First-principles data

compound & theory & remark & result \\
\hline
amorphous germanium-selenium-sulfur (40 at.% Ge, 40 at.% Se and 20 at.% S) & r2SCAN with HSE06's shift & a learned potential made the glass; this method failed a lab check: Tauc gap, between like materials & calculated E$_{Tauc}$ 1.42 eV \\
a-Hf$_{0.61}$Y$_{0.27}$La$_{0.12}$O$_{1.8}$ & r2SCAN with HSE06's shift & a learned potential made the glass & calculated E$_{Tauc}$ 5.59 eV; optical constant n at 633 nm 2.037 \\
amorphous As50Ga11Te39 & r2SCAN with HSE06's shift & a learned potential made the glass; this method failed a lab check: Tauc gap, between like materials & calculated E$_{Tauc}$ 0.808 eV \\
a-Te$_{0.72}$In$_{0.2}$Ge$_{0.08}$ & r2SCAN with HSE06's shift & a learned potential made the glass; this method failed a lab check: Tauc gap, between like materials & calculated E$_{Tauc}$ 0.743 eV \\